Computed values

HSE gives the point defect Cᵢ in baddeleyite (O₂Zr) (charge -1, spin 1/2, about C1 symmetry, nucleus: O with 3 Zr at 2.04 to 2.16 Å, 2.67 Å from the atom with the most spin) (remark: this charge is never the stable one) a smallest-magnitude principal value of the ¹⁷O hyperfine tensor of -7.30 MHz, an intermediate-magnitude principal value of the ¹⁷O hyperfine tensor of -7.40 MHz, a largest-magnitude principal value of the ¹⁷O hyperfine tensor of -22.9 MHz and a core contribution to the ¹⁷O Fermi contact term of 4.12 MHz.
binary-encounter-Bethe (BEB) theory on Hartree-Fock orbitals with an ωB97M-V threshold gives gaseous PHEt (name: ethylhydridophosphorus) (remark: not checked against measurements) a total ionization cross section at an incident electron energy of 70 eV of 9.63 Å², a total ionization cross section at an incident electron energy of 100 eV of 9.15 Å², a total ionization cross section at an incident electron energy of 200 eV of 6.99 Å², a total ionization cross section at an incident electron energy of 500 eV of 3.98 Å² and a total ionization cross section at an incident electron energy of 1000 eV of 2.38 Å².
r2SCAN+rVV10//rev-vdW-DF2 gives the Co(0001)-mediated dissociation BH₂N(C(CH₃)(NCH(CH₃)₂))(CH(CH₃)₂)_ad → BHN(C(CH₃)(NCH(CH₃)₂))(CH(CH₃)₂)_ad + H_ad (remark: not checked against measurements; its magnetic state may differ from rev-vdW-DF2's) a reaction energy at infinite separation of the adsorbed species of 0.02 eV.
r2SCAN+rVV10 gives the reaction O-SiH2(NEt2)* → O-SiH3* + EtN=CHMe (β-hydride elimination; following O-H* + SiH2(NEt2)2 → O-SiH2(NEt2)* + HNEt2; the grafted Si is bonded to one O of the surface) on amorphous SiO₂ surface bearing 4.1 OH groups per nm² (1.45 nm² surface cell) (remark: one patch of a glass that a learned potential made) a length of the newly formed Si-H bond in the product of 1.48 Å.
HSE06 on r2SCAN geometries predicts that an O atom (neighbours Ga at 1.82 Å (which has 3 O), Ga at 1.84 Å (4 O), In at 2.27 Å (5 O); 3.22 Å from the defect) at an O vacancy (charge +1; the missing O was bonded to 1 In, 2 Ga and 1 Zn; nearest metals Ga at 1.9 Å, Ga at 2.1 Å, In at 2.3 Å, Zn at 2.5 Å and Ga at 2.9 Å) in low-density a-InGaZnO₄ (ρ = 4.75 g/cm³) (remark: a learned potential made the glass; this form is never the stable one in HSE06) has a site-projected s spin magnetisation (PAW sphere) of 0.008 electrons and a spin-up minus spin-down p occupancy of the atom's PAW sphere of 0.054 electrons.
r²SCAN predicts that an In atom (bonded to 5 O; to 6 O without the defect; 2.53 Å from the defect) at an O vacancy (charge +2; the missing O was bonded to 1 In, 1 Ga and 1 Zn; nearest metals Zn at 2.4 Å, In at 2.5 Å, Ga at 2.8 Å, Zn at 3.1 Å and Zn at 3.3 Å) in amorphous 1:3:2 indium-gallium-zinc oxide (remark: such values missed their lab check, which had only other elements; a learned potential made the glass; the sign means little, as η is near 1) has a nuclear quadrupole interaction constant C_Q(¹¹⁵In) of 137 MHz and a quadrupole asymmetry parameter η of 0.99.
r²SCAN predicts that Cl substituting for Cu at the coincidence interface of Al-terminated θ-CuAl2(001) with TiN(001) (1 solute per 0.72 nm², 1:4 surface unit cell match, twist angle 0°, TiN strain 0.3% and 0.3%) (remark: not checked against measurements; an idealized interface, with no sites tried inside the TiN; the solute relaxes over 1 Å off that site) has a ΔE_seg for the lowest-energy segregation site, bulk CuAl₂ substitutional reference (negative = attractive) of -1.04 eV.
r²SCAN predicts that an O atom (bonded to 2 In and 1 Ga; 3.60 Å from the defect) at interstitial H (charge +1; as a hydroxyl; nearest metals Zn at 2.2 Å, In at 2.5 Å, In at 2.6 Å, In at 2.7 Å and In at 2.9 Å) in amorphous 10:1:1 indium-gallium-zinc oxide (remark: not checked against measurements; a learned potential made the glass; without the cell's charged background, about 0.2 eV higher per unit of positive charge; with the core hole its sign may differ) has an initial-state O 1s core-level binding energy shift relative to the O average in the defect-free film of 0.27 eV and an initial-state contribution to the O 1s binding energy shift, referenced to the same atom with no defect present of -0.04 eV.
scalar-relativistic LDA gives a two-atom system of uncharged Li and Tl in free space (lowest state found, E(AB) − E(A) − E(B)) (remark: not checked against measurements; lacks spin-orbit coupling, which matters here) a V(r = 1.3 Å) of 11.58 eV, a V(r = 1.4 Å) of 7.789 eV, a V(r = 1.5 Å) of 5.192 eV, a V(r = 1.6 Å) of 3.396 eV, a V(r = 1.8 Å) of 1.295 eV and a V(r = 2 Å) of 0.213 eV.
rev-vdW-DF2 predicts that EtNH2 adsorbed on bare RuAl(110) (coverage 1.00 per nm², intact) (remark: the same calculation in r2SCAN+rVV10 missed its lab check) has an E_ads (negative for stable adsorption) of -1.35 eV.
r2SCAN+rVV10 predicts that MeSH adsorbed on Ru(0001), with a quarter layer of O in hcp hollows (2×2) (not dissociated, surface concentration 0.99E14 cm-2) has a shortest S(adsorbate)-Ru(surface) bond length of 2.39 Å, a shortest hydrogen bond donated by the adsorbate's S-H group, H···O distance of 2.23 Å, a largest change in d(S–H) from the free to the adsorbed molecule of 0.010 Å, a largest change in d(S–C) from the free to the adsorbed molecule of 0.006 Å and a largest change in d(C–H) from the free to the adsorbed molecule of 0.001 Å.
PBEsol ΔSCF on r2SCAN+rVV10 geometries gives a surface Si atom (bonded to 3 Si, and to F of the adsorbate; 0.3 Å below the adsorbate-free surface's top heavy atom; one of 3 alike) beside reacted ClF3 (split into Cl (on Si) and 3 × F (on Si)) on clean Si(100)-p(2×2) with buckled dimers (adsorbate coverage of 0.85 per nm²) (remark: other products may be lower) a Si 2p3/2 binding energy (referenced to the vacuum level of the adsorbate-free surface, calibrated to one measured line) of 105.41 eV and a Si 2p3/2 relative binding energy (substrate line set to zero) of 1.07 eV.
r²SCAN gives the Σ41 (540)[001] symmetric tilt grain boundary in bcc Mo (remark: not checked against measurements) a W_sep (work of separation) of 4.93 J m⁻².
r²SCAN predicts that an Cd atom dissolved interstitially in amorphous Al₂O₃ (defect charge +2, EF at mid-gap, mean over cells (lowest-energy site in each)) (remark: not checked against measurements; a learned potential made the glass) has a solution energy relative to bulk Cd of 1.29 eV and a solution energy (atomic Cd reference) of 0.22 eV.
ωB97X-V gives the reactant complex of the gas-phase protolysis Ni(tmeda)Cl2 + N2H4 → Ni(NH2NH)(tmeda)Cl + HCl (triplet; tmeda: tetramethylethylenediamine) a Ni-Cl bond length (bond that breaks during the reaction) of 2.31 Å, a Mayer bond index of the Ni-Cl bond that the reaction cleaves of 0.68, a H-N bond length (bond that breaks during the reaction) of 1.02 Å, a Mayer bond index of the H-N bond that the reaction cleaves of 0.97, a r_Ni–N (bond formed during the reaction) of 2.13 Å and a Ni–N Mayer BO (bond made in the reaction) of 0.43.
HSE predicts that the (B_{Si} + Hᵢ) complex in β-N₄Si₃ (space group P6₃/m) (net spin moment: 1 μB for charge -1, 0 μB for charge -2, metastable defect configuration for charge -1) (remark: it has rearranged away from the named sites; one charge is never the lowest (negative U); the pair isn't bound at some charges; such energies were too low in their lab check) has a vertical optical emission energy, conduction band to defect, charge -1 before capture of 2.67 eV, a vertical absorption energy for exciting an electron from the defect at charge -2 to the conduction band of 4.47 eV, a vertical PL energy, valence band hole captured by the defect at q = -2 of 1.29 eV and a vertical photoionisation energy for hole release from charge state -1 of 3.09 eV.